* trigonal I7Nb3Te in P3m1, F_I defect, 3d (0.83, 0.17, 0.74), μi fixed by equilibrium with the decomposition products: r2SCAN+rVV10 with HSE06 band edges defect formation energy at mid-gap 0.65 eV
* MgGeO3 in Pbca, Ge on Mg's site, site 8c at 0.15 0.12 0.16: r2SCAN with HSE06 band edges (remark: further charges may be stable) (0/2+) CTL above the VBM 3.58 eV, (0/2+) CTL below the CBM 1.42 eV
* triclinic O12Y4Zr3 in P-1, (21-3) facet, Y2ZrO6 termination above Zr, from the bulk band edges: r²SCAN ionization potential (IP) 5.83 eV
* orthorhombic Cu3Sn in Cmcm, neutral V_Cu defect, 8g site at (0.25, 0.86, 0.25), under Cu-rich conditions: r²SCAN formation energy of the unrelaxed defect 0.44 eV, change in total magnetization 0.0 μB
* β-N4Si3 in P63/m, P_Si-C_N complex: PBE0 (remark: some electrons of C_N–P_Si(-4) may be the host's own; C_N–P_Si(-4) may not be converged) (4-/2-) CTL above the VBM 5.95 eV
* monoclinic Ga2MgS4 in C2/c, (010) facet, Ga2MgS4 termination above 2 S, from the bulk band edges: r²SCAN electron affinity 3.55 eV
* ZrTi7N8 in Fm-3m, dilute Cu solute: r²SCAN (remark: it replaces Zr; with a chemical potential of -2.88 eV for the replaced atom) solution energy relative to the elemental solute 1.16 eV
* tetragonal N2Sr2Zn in I4/mmm: r²SCAN convex hull distance ΔE_hull 0.0 meV per atom, cohesive energy Ec 3.65 eV per atom, crystallographic density Dx 4.70 g/cm^3
* Rb2AgCl3 in Pnma, (101) surface, ending in Rb over Cl, Cl and Cl: r2SCAN+rVV10 theoretical E_gap at the surface 3.27 eV
* monoclinic CaO5Te2 in P21/c, Cl_O defect, 4e site at (0.48, 0.61, 0.09), most favorable growth conditions for the defect: r2SCAN with HSE06 band edges defect formation energy at mid-gap 0.96 eV
* monoclinic As2La in Cc, Ge_As defect, 4a site (0.31, 0.03, 0.68), most favorable growth conditions for the defect: r2SCAN with HSE06 band edges formation energy at the VBM for charge state -1 1.45 eV
* cubic OPd2Zr4 in Fd-3m, (110) facet, Zr3Pd2O termination above Zr2Pd: r²SCAN work function φ 3.46 eV
* NiSbS in P213, neutral Ni vacancy, Ni-rich: r²SCAN formation energy of the unrelaxed defect 1.36 eV, change in total magnetization 0.0 μB
* rhombohedral BeK4P2 in R-3m, V_Be defect, at the allowed chemical potentials that minimize its formation energy: r2SCAN+rVV10 with HSE06 band edges defect formation energy at mid-gap 0.74 eV
* tetragonal As2Zn in P43212, Ge_As defect, 8b position, fractional coordinates 0.17, 0.69, 0.45, optimal growth conditions for forming the defect: r2SCAN with HSE06 band edges (remark: further charges may be stable) formation energy at the VBM for charge state 0 1.14 eV, formation energy at the VBM for charge state -1 1.63 eV
* trigonal InO3Si in P-31m, (0001) facet, In termination above 3 O, from the bulk band edges: r²SCAN ionization potential (IP) 6.02 eV
* orthorhombic AlVW2 in Ama2, (100) facet, VWAl termination above W: r²SCAN work function φ 4.56 eV
* monoclinic ordered In0.125Al0.875N in Cm, Mg_In defect: r2SCAN with HSE06 band edges (remark: further charges may be stable) number of unpaired electrons (q = 0) 1, number of unpaired electrons (q = -1) 0.00
* HgCdSe2 in I-42d, (102) surface, ending in HgCdSe2 over HgCdSe2: r2SCAN+rVV10 surface energy 0.38 J/m^2
* orthorhombic CaReO4Cl·2H2O in Cmcm, (001) facet, O termination above CaReO2Cl and, on the other side, 2 H termination above 2 O: r²SCAN average surface energy 0.35 J/m^2, occupied surface-state energy relative to the VBM 0.60 eV, average tensile surface stress (τ11 + τ22)/2 0.5 N/m
* BaMgAsF in P4/nmm, interstitial H, in the growth that favours it most: r2SCAN with HSE06 band edges formation energy at the VBM for charge state +1 0.47 eV, formation energy at the VBM for charge state -1 2.97 eV
* Nd10S19 in P42/n, N on S's site, site 8g at 0.08 0.61 0.75, in the growth that favours it most: r2SCAN with HSE06 band edges defect formation energy at mid-gap 2.96 eV
* pyrite-type O2Sn in Pa-3, (100) facet, O termination above Sn: r²SCAN surface energy 1.82 J/m^2
* CaGa2O4 in Pna21, Ni on Ga's site, site 4a at 0.15 0.24 0.35: r2SCAN with HSE06 band edges (remark: further charges may be stable) zero-phonon transition energy for hole capture by the q = -1 defect 2.91 eV, relaxation energy E_rel (hole capture, initial charge -1) 1.15 eV, mean phonon energy of the q → q + 1 hole-capture transition with q = -1 55 meV, lower limit of the Huang-Rhys parameter for hole capture at q = -1 20.8, classical NMP hole-capture barrier (initial charge state -1) 0.68 eV, PL band maximum ħω_max for radiative capture of a VBM hole in charge state -1 1.77 eV